Computed values

BiGaO2 [P-1] / r²SCAN+rVV10 / density 8.00 g/cm³ / energy above competing phases 81 meV/atom / cohesive energy 4.37 eV/atom / states at Fermi level 0.00 per eV per atom
CuBSeS [I212121] / derived from AFQMC on cohesion (with the RPA's size correction) / correlation contribution to the cohesive energy 1.89 eV per atom